DFT results

According to HSE06 on r2SCAN+rVV10 geometries, antipolar orthorhombic (Pbca) ZrO2 with Gd on 6.25% of the cation sites, Ce on 3.12% of the cation sites and compensating vacancies on 1.56% of the O sites (stress-free, one quasi-random Zr29Gd2CeO63 cell) (remark: not checked against measurements) has an E − E_Pca2_1 of -2.4 meV per formula unit. At the PBEsol level, monoclinic (P21/c) HfO2 with La on 6.25% of the cation sites, Y on 6.25% of the cation sites and compensating vacancies on 3.12% of the O sites (stress-free, one quasi-random Hf28La2Y2O62 cell) (remark: not checked against measurements) shows an E − E_Pca2_1 of -24.4 meV per formula unit.